Simulation summary

Ba2SrIn [P4/mmm] by DFT-PBEsol → formation energy -0.24 eV/atom
Ti2AlC [R3m] by DFT (r2SCAN) → formation energy -0.80 eV/atom